Simulation summary

Pd5TlAs (P4/mmm, tetragonal) (r2SCAN structure) was studied in HSE06 + Boltzmann transport with a constant relaxation time (remark: the same calculation in r2SCAN missed its lab check on Hall coefficients for a constant mean free path; a component's sign depends on the scattering that is assumed), where its ordinary Hall coefficient for B ∥ a and ωcτ ≪ 1 at 295 K (RH < 0 for electrons) equals 2.80 ×10⁻¹⁰ m³/C, its low-field ordinary Hall coefficient RH at 295 K for B ∥ c equals 3.99 ×10⁻¹⁰ m³/C and its orientationally averaged weak-field ordinary Hall coefficient at 295 K equals 3.19 ×10⁻¹⁰ m³/C. Within r²SCAN + Boltzmann transport with a constant relaxation time, Hf2Pd (Fd-3m, cubic) (r2SCAN structure) (remark: this method missed its lab check on Hall coefficients for a constant mean free path; it has a gap, or nearly one, in some functional, so may be no metal) is found to have an ordinary low-field Hall coefficient RH at 295 K (negative for electrons) of 7.81 ×10⁻¹⁰ m³/C. Within r²SCAN + Boltzmann transport with a constant relaxation time, Mg3In (R-3m, rhombohedral) (r2SCAN structure) (remark: this method missed its lab check on Hall coefficients for a constant mean free path) is found to have an ordinary Hall coefficient for B ∥ a and ωcτ ≪ 1 at 295 K (RH < 0 for electrons) of 1.39 ×10⁻¹⁰ m³/C, a low-field ordinary Hall coefficient RH at 295 K for B ∥ c of -0.706 ×10⁻¹⁰ m³/C and an orientationally averaged weak-field ordinary Hall coefficient at 295 K of 0.690 ×10⁻¹⁰ m³/C. AlB2-type VB2 (P6/mmm) (r2SCAN structure) was studied in LAK + Boltzmann transport with a constant mean free path (remark: the same calculation in r2SCAN missed its lab check), where its ordinary Hall coefficient for B ∥ a and ωcτ ≪ 1 at 295 K (RH < 0 for electrons) equals -0.273 ×10⁻¹⁰ m³/C, its low-field ordinary Hall coefficient RH at 295 K for B ∥ c equals -0.196 ×10⁻¹⁰ m³/C and its orientationally averaged weak-field ordinary Hall coefficient at 295 K equals -0.248 ×10⁻¹⁰ m³/C. YZnAl (P63/mmc) (r2SCAN structure) was studied in PBEsol + Boltzmann transport with a constant mean free path (remark: the same calculation in r2SCAN missed its lab check), where its ordinary Hall coefficient for B ∥ a and ωcτ ≪ 1 at 295 K (RH < 0 for electrons) equals 2.38 ×10⁻¹⁰ m³/C, its low-field ordinary Hall coefficient RH at 295 K for B ∥ c equals 1.86 ×10⁻¹⁰ m³/C and its orientationally averaged weak-field ordinary Hall coefficient at 295 K equals 2.20 ×10⁻¹⁰ m³/C. WCoP (Pnma, orthorhombic) (r2SCAN structure, axes b < a < c) was studied in r²SCAN + Boltzmann transport with a constant relaxation time (remark: this method missed its lab check on Hall coefficients for a constant mean free path; the mean Hall coefficient's sign depends on the scattering that is assumed; so anisotropic that a polycrystal's value can lie far from the mean), where its ordinary Hall coefficient for B ∥ a and ωcτ ≪ 1 at 295 K (RH < 0 for electrons) equals 4.33 ×10⁻¹⁰ m³/C, its ordinary low-field Hall coefficient RH for B ∥ b at 295 K (negative for electrons) equals -1.92 ×10⁻¹⁰ m³/C, its low-field ordinary Hall coefficient RH at 295 K for B ∥ c equals 2.24 ×10⁻¹⁰ m³/C and its orientationally averaged weak-field ordinary Hall coefficient at 295 K equals 1.55 ×10⁻¹⁰ m³/C. Within PBEsol + Boltzmann transport with a constant mean free path, La2MgCu2 (P4/mbm, tetragonal) (r2SCAN structure) (remark: the same calculation in r2SCAN missed its lab check) is found to have an ordinary Hall coefficient for B ∥ a and ωcτ ≪ 1 at 295 K (RH < 0 for electrons) of -1.06 ×10⁻¹⁰ m³/C, a low-field ordinary Hall coefficient RH at 295 K for B ∥ c of -3.17 ×10⁻¹⁰ m³/C and an orientationally averaged weak-field ordinary Hall coefficient at 295 K of -1.76 ×10⁻¹⁰ m³/C. K6ZnBi5 (Pmmn, orthorhombic) (r2SCAN structure, axes a < c < b) was studied in LAK + Boltzmann transport with a constant mean free path (remark: the same calculation in r2SCAN missed its lab check; without dispersion, so weakly bound layers or chains may lie too far apart; its Fermi surface is small, so slight doping could change this greatly; the mean Hall coefficient's sign depends on the scattering that is assumed; so anisotropic that a polycrystal's value can lie far from the mean; numerically unsure, as it hardly conducts in one direction), where its ordinary Hall coefficient for B ∥ a and ωcτ ≪ 1 at 295 K (RH < 0 for electrons) equals -125 ×10⁻¹⁰ m³/C, its ordinary low-field Hall coefficient RH for B ∥ b at 295 K (negative for electrons) equals 38.3 ×10⁻¹⁰ m³/C, its low-field ordinary Hall coefficient RH at 295 K for B ∥ c equals 43.5 ×10⁻¹⁰ m³/C and its orientationally averaged weak-field ordinary Hall coefficient at 295 K equals -14.5 ×10⁻¹⁰ m³/C. Within PBEsol + Boltzmann transport with a constant relaxation time, BaCu2As2 (I4/mmm) (r2SCAN structure) (remark: the same calculation in r2SCAN missed its lab check on Hall coefficients for a constant mean free path) is found to have an ordinary Hall coefficient for B ∥ a and ωcτ ≪ 1 at 295 K (RH < 0 for electrons) of 2.26 ×10⁻¹⁰ m³/C, a low-field ordinary Hall coefficient RH at 295 K for B ∥ c of 0.620 ×10⁻¹⁰ m³/C and an orientationally averaged weak-field ordinary Hall coefficient at 295 K of 1.71 ×10⁻¹⁰ m³/C. Within HSE06 + Boltzmann transport with a constant mean free path, Li4Sr3Sb4 (Immm) (r2SCAN structure, axes a < b < c) (remark: the same calculation in r2SCAN missed its lab check; without dispersion, so weakly bound layers or chains may lie too far apart; its Fermi surface is small, so slight doping could change this greatly; a component's sign depends on the scattering that is assumed; so anisotropic that a polycrystal's value can lie far from the mean) is found to have an ordinary Hall coefficient for B ∥ a and ωcτ ≪ 1 at 295 K (RH < 0 for electrons) of -92.8 ×10⁻¹⁰ m³/C, an ordinary low-field Hall coefficient RH for B ∥ b at 295 K (negative for electrons) of 264 ×10⁻¹⁰ m³/C, a low-field ordinary Hall coefficient RH at 295 K for B ∥ c of -70.3 ×10⁻¹⁰ m³/C and an orientationally averaged weak-field ordinary Hall coefficient at 295 K of 33.8 ×10⁻¹⁰ m³/C. rutile tantalum dioxide (r2SCAN structure) was studied in r²SCAN + Boltzmann transport with a constant relaxation time (remark: this method missed its lab check on Hall coefficients for a constant mean free path; the lattice has imaginary phonons at 295 K in one or more functionals; so anisotropic that a polycrystal's value can lie far from the mean), where its ordinary Hall coefficient for B ∥ a and ωcτ ≪ 1 at 295 K (RH < 0 for electrons) equals -1.70 ×10⁻¹⁰ m³/C, its low-field ordinary Hall coefficient RH at 295 K for B ∥ c equals -4.06 ×10⁻¹⁰ m³/C and its orientationally averaged weak-field ordinary Hall coefficient at 295 K equals -2.48 ×10⁻¹⁰ m³/C. cesium graphite (CsC8) (P6/mmm, hexagonal) (r2SCAN structure) was studied in r²SCAN + Boltzmann transport with a constant relaxation time (remark: this method missed its lab check on Hall coefficients for a constant mean free path; so anisotropic that a polycrystal's value can lie far from the mean), where its ordinary Hall coefficient for B ∥ a and ωcτ ≪ 1 at 295 K (RH < 0 for electrons) equals -5.03 ×10⁻¹⁰ m³/C, its low-field ordinary Hall coefficient RH at 295 K for B ∥ c equals 2.54 ×10⁻¹⁰ m³/C and its orientationally averaged weak-field ordinary Hall coefficient at 295 K equals -2.50 ×10⁻¹⁰ m³/C. Within r²SCAN + Boltzmann transport with a constant relaxation time, L21 Ni2TiGa (r2SCAN structure) (remark: this method missed its lab check on Hall coefficients for a constant mean free path; the lattice has imaginary phonons at 295 K in one or more functionals; the mean Hall coefficient's sign depends on the scattering that is assumed) is found to have an ordinary low-field Hall coefficient RH at 295 K (negative for electrons) of 0.584 ×10⁻¹⁰ m³/C. Within r²SCAN + SOC + Boltzmann transport with a constant relaxation time, PdAsS (P213) (r2SCAN structure) (remark: the same calculation in r2SCAN missed its lab check on Hall coefficients for a constant mean free path; the mean Hall coefficient's sign depends on the scattering that is assumed) is found to have an ordinary low-field Hall coefficient RH at 295 K (negative for electrons) of -4.56 ×10⁻¹⁰ m³/C. Within r²SCAN + Boltzmann transport with a constant mean free path, Mn5Si3-type Zr5Si3 (P63/mcm) (r2SCAN structure) (remark: this method missed its lab check; a component's sign depends on the scattering that is assumed; the bands' parts of the mean Hall coefficient nearly cancel, so unequal scattering could change even its sign) is found to have an ordinary Hall coefficient for B ∥ a and ωcτ ≪ 1 at 295 K (RH < 0 for electrons) of -1.28 ×10⁻¹⁰ m³/C, a low-field ordinary Hall coefficient RH at 295 K for B ∥ c of 3.45 ×10⁻¹⁰ m³/C and an orientationally averaged weak-field ordinary Hall coefficient at 295 K of 0.292 ×10⁻¹⁰ m³/C. TaRhP (Pnma, orthorhombic) (r2SCAN structure, axes b < a < c) was studied in HSE06 + Boltzmann transport with a constant relaxation time (remark: the same calculation in r2SCAN missed its lab check on Hall coefficients for a constant mean free path), where its ordinary Hall coefficient for B ∥ a and ωcτ ≪ 1 at 295 K (RH < 0 for electrons) equals -0.658 ×10⁻¹⁰ m³/C, its ordinary low-field Hall coefficient RH for B ∥ b at 295 K (negative for electrons) equals -3.72 ×10⁻¹⁰ m³/C, its low-field ordinary Hall coefficient RH at 295 K for B ∥ c equals -0.526 ×10⁻¹⁰ m³/C and its orientationally averaged weak-field ordinary Hall coefficient at 295 K equals -1.64 ×10⁻¹⁰ m³/C. Y4Rh9Si5 (R-3m, rhombohedral) (r2SCAN structure) was studied in LAK + Boltzmann transport with a constant mean free path (remark: the same calculation in r2SCAN missed its lab check; so anisotropic that a polycrystal's value can lie far from the mean), where its ordinary Hall coefficient for B ∥ a and ωcτ ≪ 1 at 295 K (RH < 0 for electrons) equals 3.22 ×10⁻¹⁰ m³/C, its low-field ordinary Hall coefficient RH at 295 K for B ∥ c equals 6.17 ×10⁻¹⁰ m³/C and its orientationally averaged weak-field ordinary Hall coefficient at 295 K equals 4.20 ×10⁻¹⁰ m³/C. PdSbTe (P213) (r2SCAN structure) was studied in LAK + Boltzmann transport with a constant relaxation time (remark: the same calculation in r2SCAN missed its lab check on Hall coefficients for a constant mean free path; the mean Hall coefficient's sign depends on the scattering that is assumed), where its ordinary low-field Hall coefficient RH at 295 K (negative for electrons) equals -2.46 ×10⁻¹⁰ m³/C. Within LAK + Boltzmann transport with a constant relaxation time, Li3Al2 (R-3m) (r2SCAN structure) (remark: the same calculation in r2SCAN missed its lab check on Hall coefficients for a constant mean free path) is found to have an ordinary Hall coefficient for B ∥ a and ωcτ ≪ 1 at 295 K (RH < 0 for electrons) of 1.73 ×10⁻¹⁰ m³/C, a low-field ordinary Hall coefficient RH at 295 K for B ∥ c of 4.21 ×10⁻¹⁰ m³/C and an orientationally averaged weak-field ordinary Hall coefficient at 295 K of 2.56 ×10⁻¹⁰ m³/C. La2Zn5Pb (Cmcm, orthorhombic) (r2SCAN structure, axes a < c < b) was studied in HSE06 + Boltzmann transport with a constant relaxation time (remark: the same calculation in r2SCAN missed its lab check on Hall coefficients for a constant mean free path; a component's sign depends on the scattering that is assumed; so anisotropic that a polycrystal's value can lie far from the mean), where its ordinary Hall coefficient for B ∥ a and ωcτ ≪ 1 at 295 K (RH < 0 for electrons) equals -8.23 ×10⁻¹⁰ m³/C, its ordinary low-field Hall coefficient RH for B ∥ b at 295 K (negative for electrons) equals 1.39 ×10⁻¹⁰ m³/C, its low-field ordinary Hall coefficient RH at 295 K for B ∥ c equals 6.96 ×10⁻¹⁰ m³/C and its orientationally averaged weak-field ordinary Hall coefficient at 295 K equals 0.041 ×10⁻¹⁰ m³/C. CuAu-type MgIn (r2SCAN structure) was studied in r²SCAN + SOC + Boltzmann transport with a constant relaxation time (remark: the same calculation in r2SCAN missed its lab check on Hall coefficients for a constant mean free path; the mean Hall coefficient's sign depends on the scattering that is assumed), where its ordinary Hall coefficient for B ∥ a and ωcτ ≪ 1 at 295 K (RH < 0 for electrons) equals -0.299 ×10⁻¹⁰ m³/C, its low-field ordinary Hall coefficient RH at 295 K for B ∥ c equals -0.068 ×10⁻¹⁰ m³/C and its orientationally averaged weak-field ordinary Hall coefficient at 295 K equals -0.222 ×10⁻¹⁰ m³/C. Within r²SCAN + Boltzmann transport with a constant mean free path, NiSbS (P213) (r2SCAN structure) (remark: this method missed its lab check; the mean Hall coefficient's sign depends on the scattering that is assumed; may not be converged; the bands' parts of the mean Hall coefficient nearly cancel, so unequal scattering could change even its sign) is found to have an ordinary low-field Hall coefficient RH at 295 K (negative for electrons) of 4.86 ×10⁻¹⁰ m³/C. Cu2HfIn (Fm-3m, cubic) (r2SCAN structure) was studied in r²SCAN + Boltzmann transport with a constant mean free path (remark: this method missed its lab check), where its ordinary low-field Hall coefficient RH at 295 K (negative for electrons) equals -2.56 ×10⁻¹⁰ m³/C. BiRe2O6 (C2/c, monoclinic) (r2SCAN structure, axes b < c < a) was studied in r²SCAN + Boltzmann transport with a constant mean free path (remark: this method missed its lab check; so anisotropic that a polycrystal's value can lie far from the mean), where its orientationally averaged weak-field ordinary Hall coefficient at 295 K equals -7.52 ×10⁻¹⁰ m³/C.